Computed values

monoclinic zirconium dioxide (P2<sub>1</sub>/c), tin-for-zirconium substitution (SnZr), charge +1, spin 1/2, about C1 symmetry, nucleus: Sn with 7 O at 2.03 to 2.41 Å, part of the defect, 2.17 Å from the atom with the most spin / DFT-HSE06 (remark: the isotropic part lacks core polarization) / smallest-magnitude principal value of the ¹¹⁹Sn hyperfine tensor 128 MHz / A(¹¹⁹Sn) principal value (middle in magnitude) 132 MHz / largest-magnitude principal value of the ¹¹⁹Sn hyperfine tensor 146 MHz
rutile tin dioxide, gallium-for-tin substitution (GaSn), charge 0, spin 1/2, about C2v symmetry, nucleus: Sn with 6 O at 2.02 to 2.19 Å, 2.19 Å from the atom with the most spin, mean of 2 alike / DFT-HSE06 (remark: the isotropic part lacks core polarization) / smallest-magnitude principal value of the ¹¹⁹Sn hyperfine tensor 111 MHz / A(¹¹⁹Sn) principal value (middle in magnitude) 116 MHz / largest-magnitude principal value of the ¹¹⁹Sn hyperfine tensor 133 MHz